CaPb2Te3 in No. 71, -0.5% uniaxial strain parallel to [010] | DFT-PBEsol | m_h* (harmonic average over directions) 0.148 m₀ | ΔE vs. the undeformed cell 0.342 meV atom⁻¹ | applied uniaxial stress (σ > 0 for tension) -0.597 GPa
CdInSbS in No. 160 | BEEF-vdW | lowest ω_opt(Γ) (< 0 if imaginary) 35.40 cm⁻¹
high-pressure clinoenstatite (MgSiO3) in No. 15, ε_biax = +2% in the (100) plane, all other strains zero | revTPSS | computed lowest direct bandgap 4.732 eV; vs experiment: unstrained MgSiO3 (enstatite, Pbca): band gap = 8.8 eV (300 K, normal-incidence specular reflectance)
LuMn6Se8 in No. 225, -1% uniaxial strain parallel to [111] | PET-OMat-S (machine-learned potential) (remark: not the ground state) | ΔE vs. the undeformed cell 0.258 meV atom⁻¹ | applied uniaxial stress (σ > 0 for tension) -0.278 GPa
Ag3Cu2NiSn2 in R3m, at 12 GPa | DFT-PBEsol | average volume per atom 14.6 Å^3/atom
PoBiBr in No. 156, +3% axial strain along [11-20] at fixed cross-section | rev-vdW-DF2 | median of the optical transition energies 2.788 eV
Ni2PdCuIn8 in No. 89 | PET-OMat-S (machine-learned potential) | bulk modulus B 71 GPa
YFeC2 in No. 38 | DFT-HSE06 | computed band-gap energy 0.00 eV